Simulation summary

| formula | space group | case | method | density of states within about 0.4 eV of the Fermi level [states/eV per atom] |
|---|---|---|---|---|
| Ca2Ni3GaSi4 | C222 | Pd_Ni center (4-fold site), 1/9 substitution | mBEEF | 0.368 |
| Al4HfZr2C6 | R-3m | neutral V_C center (next to 3 Al and 3 Zr), 52-atom simulation cell | HSE06 | 0.117 |
| Ru5Ni3 | P-6m2 | Ag_Ru center (site 2 of 3), 20% Ag doping | OFR2 | 1.257 |
| Sc2IrPt3 | R-3m | - | LDA | 0.854 |